Simulation summary

GaAlSb2 (space group P-4m2, No. 115), Cu interstitial, an ordered alloy
functional: r²SCAN+rVV10
Bader charge of the Cu atom (defect charge +1): -0.07 e